First-principles data

r²SCAN gives monoclinic AgIn₆Ga₂ (C2/m) a real part of the relative permittivity at 633 nm of -36 and an absorptive part ε_2 of the complex permittivity for 633 nm light of 21. r²SCAN predicts that orthorhombic Nb₂Ru₂Zn (Cmcm) has a real part of the relative permittivity at 633 nm of 16 and an absorptive part ε_2 of the complex permittivity for 633 nm light of 33. r²SCAN gives tetragonal La₃ZrPd₁₂ (P4/mmm) a real part of the relative permittivity at 633 nm of 26 and an absorptive part ε_2 of the complex permittivity for 633 nm light of 22. r²SCAN gives monoclinic Ag₅AsS₅ (C2/m) a real part of the relative permittivity at 633 nm of 5.3 and an absorptive part ε_2 of the complex permittivity for 633 nm light of 5.9. r²SCAN gives cubic YZr₇ (Fm3̄m) a real part of the relative permittivity at 633 nm of -5.2 and an absorptive part ε_2 of the complex permittivity for 633 nm light of 17. r²SCAN predicts that orthorhombic Au₂PbP₂ (Cmcm) has a real part of the relative permittivity at 633 nm of -0.52 and an absorptive part ε_2 of the complex permittivity for 633 nm light of 12. r²SCAN predicts that La2NiIr3Sb4 (P-4m2) has a real part of the relative permittivity at 633 nm of 2.7 and an absorptive part ε_2 of the complex permittivity for 633 nm light of 12. r²SCAN predicts that tetragonal TaFeNi₂ (P4/mmm) has a real part of the relative permittivity at 633 nm of 13 and an absorptive part ε_2 of the complex permittivity for 633 nm light of 32. r²SCAN gives tetragonal NbNiRhZn (I4̄m2) a real part of the relative permittivity at 633 nm of 8.7 and an absorptive part ε_2 of the complex permittivity for 633 nm light of 29. r²SCAN predicts that CaMg3Cu8 (R3m) has a real part of the relative permittivity at 633 nm of -14 and an absorptive part ε_2 of the complex permittivity for 633 nm light of 9.4. r²SCAN gives orthorhombic Ca₃Pd₃TlPb₂ (Amm2) a real part of the relative permittivity at 633 nm of -7.7 and an absorptive part ε_2 of the complex permittivity for 633 nm light of 18. r²SCAN gives tetragonal Hf₄VFe₅ (P4/mmm) a real part of the relative permittivity at 633 nm of 5.1 and an absorptive part ε_2 of the complex permittivity for 633 nm light of 22. r²SCAN predicts that tetragonal Nb₂W (I4/mmm) has a real part of the relative permittivity at 633 nm of -2.0 and an absorptive part ε_2 of the complex permittivity for 633 nm light of 24. r²SCAN gives MgPt6Al8 (R-3) a real part of the relative permittivity at 633 nm of 0.80 and an absorptive part ε_2 of the complex permittivity for 633 nm light of 9.8. r2SCAN+rVV10 predicts that orthorhombic AgSn₃Se₄ (Cmmm) has a real part of the relative permittivity at 633 nm of 11 and an absorptive part ε_2 of the complex permittivity for 633 nm light of 21. r²SCAN predicts that orthorhombic TiAsS (Immm) has a real part of the relative permittivity at 633 nm of 8.3 and an absorptive part ε_2 of the complex permittivity for 633 nm light of 27. r²SCAN predicts that orthorhombic BaSrPtAg (Amm2) has a real part of the relative permittivity at 633 nm of -0.46 and an absorptive part ε_2 of the complex permittivity for 633 nm light of 9.8. r²SCAN predicts that tetragonal Sc₄Ni₅Zn (P4/mmm) has a real part of the relative permittivity at 633 nm of -1.4 and an absorptive part ε_2 of the complex permittivity for 633 nm light of 9.6. r²SCAN gives monoclinic Ca₂Ni₂Zn₃ (C2/m) a real part of the relative permittivity at 633 nm of -6.2 and an absorptive part ε_2 of the complex permittivity for 633 nm light of 11. r²SCAN gives orthorhombic Ag₃Au₂Zn₃ (Pmmm) a real part of the relative permittivity at 633 nm of -15 and an absorptive part ε_2 of the complex permittivity for 633 nm light of 7.9. r²SCAN predicts that tetragonal Sc₂ZrCuO (P4/mmm) has a real part of the relative permittivity at 633 nm of 0.75 and an absorptive part ε_2 of the complex permittivity for 633 nm light of 19. r²SCAN gives Zr3Pt3ZnAl2 (Amm2) a real part of the relative permittivity at 633 nm of 4.5 and an absorptive part ε_2 of the complex permittivity for 633 nm light of 32. r²SCAN gives NiPtCuSn (F-43m) a real part of the relative permittivity at 633 nm of -1.7 and an absorptive part ε_2 of the complex permittivity for 633 nm light of 12. r²SCAN gives monoclinic Sr₂MgPd₂ (C2/m) a real part of the relative permittivity at 633 nm of -6.0 and an absorptive part ε_2 of the complex permittivity for 633 nm light of 11.